{"compound": "PbSiP2", "space_group": "R3m", "system": "biaxial ε_∥ = +0.8%, (0001) plane", "method": "PBE+D3(BJ)", "lattice strain perpendicular to the (0001) planes [%]": -0.250}
{"compound": "InGaSeTe", "space_group": "R3m", "system": "-2.4% biaxial strain in the (0001) plane", "method": "PBE+D3(BJ)", "lattice strain perpendicular to the (0001) planes [%]": 1.649}